First-principles data

Task: estimate the DFT-HSE06 result for Pt on Dy's site in C-type Dy2O3 (on the 24d site with 6 O neighbours at a mean 2.28 Å).
Answer: nearest-neighbour distance d$_{NN}$ of Pt (neighbour: O), charge -1 1.99 Å, off-centre displacement of the Pt atom at charge -1 0.84 Å, nearest-neighbour distance d$_{NN}$ of Pt (neighbour: O), charge -3 2.00 Å and off-centre displacement of the Pt atom at charge -3 1.31 Å

Q: What does DFT-r2SCAN give for platinum incorporated on the zinc sublattice (PtZn) in MgZnO$_{2}$ (Pmc2$_{1}$) (an ordered alloy)?
A: The nearest-neighbour distance d$_{NN}$ of Pt (neighbour: O), charge +2 is 2.03 Å, the off-centre displacement of the Pt atom at charge +2 is 0.28 Å, the nearest-neighbour distance d$_{NN}$ of Pt (neighbour: O), charge +1 is 2.06 Å, the off-centre displacement of the Pt atom at charge +1 is 0.40 Å, the nearest-neighbour distance d$_{NN}$ of Pt (neighbour: O), charge 0 is 2.04 Å and the off-centre displacement of the Pt atom at charge 0 is 0.44 Å.

Q: What does DFT-HSE06 give for platinum incorporated on the zirconium sublattice (PtZr) in hafnium zirconate (P$\bar{1}$) (an ordered alloy)?
A: The nearest-neighbour distance d$_{NN}$ of Pt (neighbour: O), charge +2 is 1.92 Å, the off-centre displacement of the Pt atom at charge +2 is 0.27 Å, the nearest-neighbour distance d$_{NN}$ of Pt (neighbour: O), charge +1 is 1.91 Å, the off-centre displacement of the Pt atom at charge +1 is 0.31 Å, the nearest-neighbour distance d$_{NN}$ of Pt (neighbour: O), charge 0 is 1.95 Å and the off-centre displacement of the Pt atom at charge 0 is 0.29 Å.

Task: estimate the DD-RSH-CAM result for an interstitial platinum atom ($\mathrm{Pt_{i}}$) in cuprite red copper oxide (remark: this charge state isn't settled).
Answer: nearest-neighbour distance d$_{NN}$ of Pt (neighbour: O), charge +2 2.04 Å